Simulation summary

cluster of 6 Ru atoms on Cu(111), unreacted with the surface by r2SCAN+rVV10 (remark: this method missed its lab check; its magnetic state differs between methods) -> energy of the heaped or upright form less the flat-lying form 0.46 eV
amorphous In-Ga-Zn oxide (In:Ga:Zn = 4:2:3), In atom (neighbours O at 2.12, 2.16, 2.19, 2.20, 2.30 and 2.60 Å; nearest metal In at 3.33 Å; 6.97 Å from the defect) at an O vacancy (charge +1; the missing O was bonded to 2 In and 2 Zn; nearest metals In at 2.0 Å, Zn at 2.2 Å, Zn at 2.6 Å, In at 3.2 Å and In at 3.5 Å) by HSE06 on r2SCAN geometries (remark: not checked against measurements; a learned potential made the glass; it may ionize in a larger cell; this method's Ga and In couplings were 30 to 70% too small in two measured radicals; the isotropic part lacks core polarization; this form is never the stable one in HSE06) -> ¹¹⁵In isotropic hyperfine coupling constant 189 MHz, smallest-magnitude eigenvalue of the In-115 hyperfine matrix 187 MHz, ¹¹⁵In A-tensor principal value (middle by absolute value) 188 MHz, largest-magnitude principal value of the ¹¹⁵In hyperfine tensor 193 MHz
the gas-phase dissociative ionization e⁻ + SiEtCl3 → SiCl3⁺ + C2H5 + 2 e⁻ by PBE0-D3(BJ)//ωB97X-D3(BJ) (remark: not checked against measurements) -> thermochemical threshold at 0 K 11.65 eV
gas-phase reaction Ba(OiPr)2 → Ba(OiPr) + OiPr by a collision-limit estimate on PBE0-D3(BJ) (remark: not checked against measurements) -> upper-limit estimate of log10(k_∞ / s⁻¹) at T = 200 °C -22.9, upper-limit estimate of log10(k_∞ / s⁻¹) at T = 300 °C -15.6, upper-limit estimate of log10(k_∞ / s⁻¹) at T = 400 °C -10.5
the gas-phase dissociative electron attachment e⁻ + CrOBr2 → CrBr2⁻ + O by CCSD(T)//ωB97X-D3(BJ) (remark: not checked against measurements; some of this molecule's thresholds have a large triples correction; spin-contaminated) -> thermochemical threshold at 0 K 2.27 eV
Pca2_1 HfO2:(Gd,Ce) with 6.25% Gd and 3.12% Ce on the cation sublattice and 1.56% charge-compensating V_O on the O sublattice, stress-free, one quasi-random Hf29Gd2CeO63 cell by LDA (remark: not checked against measurements; 4f levels left out) -> calculated bandgap energy (counting any defect levels) 1.8 eV
amorphous In-Ga-Zn oxide (In:Ga:Zn = 10:1:1), In atom (bonded to 5 O; 2.85 Å from the defect) at an O vacancy holding two H (charge +2; as one H on metal and a hydroxyl; the missing O was bonded to 2 In, 1 Ga and 1 Zn; nearest metals In at 2.1 Å, Zn at 2.2 Å, In at 2.2 Å, Ga at 2.4 Å and Ga at 3.7 Å) by r2SCAN (remark: not checked against measurements; a learned potential made the glass; without the cell's charged background, about 0.2 eV higher per unit of positive charge; with the core hole its sign may differ) -> In 1s binding energy shift in the initial-state approximation, relative to the In mean in the pristine film 0.22 eV, initial-state contribution to the In 1s binding energy shift, referenced to the same atom with no defect present 0.27 eV
amorphous phase of In-Ga-Zn-O with 2:3:1 cation stoichiometry, O atom (bonded to 2 In and 1 Ga; 2.75 Å from the defect) at an O vacancy holding one H (charge +1; as H on metal; the missing O was bonded to 1 In and 2 Ga; nearest metals Ga at 1.8 Å, In at 2.2 Å, Ga at 2.9 Å, Ga at 3.4 Å and Ga at 3.6 Å) by LAK on r2SCAN geometries (remark: such values missed their lab check; a learned potential made the glass; includes a lasting rearrangement of the glass) -> nuclear quadrupole coupling constant C_Q of ¹⁷O 5.20 MHz